Computed values

| Crystal | Case | Functional | d(Sb–Ge) at the TS (bond formed) [angstrom] | d(H–Ge) at the TS (bond formed) [angstrom] | Transition-state interatomic distance of the Sb–H bond broken in the reaction [angstrom] | Lower bound on the imaginary frequency of the transition state [cm⁻¹] |
|---|---|---|---|---|---|---|
| hydrogen-passivated germanium (110) surface outside the reaction site | reaction SbH3(g) → SbH2* + H* (dissociative adsorption) at two bonded surface atoms (bare Ge and bare Ge), cell cross-section 1.36 nm² parallel to the surface | r2SCAN+rVV10 | 2.68 | 2.04 | 1.87 | 706 |